Calculated properties

formula	system	method	remark	⁷¹Ga quadrupole coupling C_Q (eQV_zz/h) [MHz]
low-density amorphous InGaZnO4 (4.75 g/cm³)	Ga atom (bonded to 4 O; 3.27 Å from the defect) at an O vacancy (charge 0; the missing O was bonded to 1 In and 2 Ga; nearest metals In at 1.6 Å, Ga at 1.6 Å, Ga at 2.5 Å, Ga at 3.3 Å and Ga at 3.6 Å)	HSE06 on r²SCAN geometries	such values missed their lab check; a learned potential made the glass; includes a lasting rearrangement of the glass	10.1
amorphous In-Ga-Zn oxide (In:Ga:Zn = 2:2:1)	Ga atom (bonded to 5 O at 1.86 to 2.06 Å) (the highest in coupling of 3 such), defect-free, quenched sample 5	r²SCAN with semicore states	such values missed their lab check; a learned potential made the glass	3.3